Simulation summary

compound & space group & system & functional & result \\
\hline
thiogallate-type Al₂CdS₄ & - & - & r²SCAN & rms displacement of Cd along c at 298 K 0.135 Å; r.m.s. amplitude of thermal vibration of Cd transverse to the c-axis at T = 298 K 0.113 Å; rms displacement of Al along c at 298 K 0.098 Å; r.m.s. amplitude of thermal vibration of Al transverse to the c-axis at T = 298 K 0.100 Å; rms displacement of S along c at 298 K 0.108 Å; r.m.s. amplitude of thermal vibration of S transverse to the c-axis at T = 298 K 0.104 Å \\
paraelectric SbSI & Pnma & holes & HSE06 + spin-orbit coupling & highest power factor normalised by the relaxation time at 300 K 15 ×10¹⁰ W/(m K² s); highest power factor normalised by the relaxation time at 600 K 35 ×10¹⁰ W/(m K² s); highest power factor normalised by the relaxation time at 900 K 49 ×10¹⁰ W/(m K² s) \\